Calculated properties

compound & space group & functional & anisotropic Eliashberg T$_c$ [K] \\
\hline
LaBi$_2$ & C2/m & anisotropic Eliashberg theory in PBEsol & 0.1 \\
Tc7N & R-3 & anisotropic Eliashberg theory in PBEsol & 11.4 \\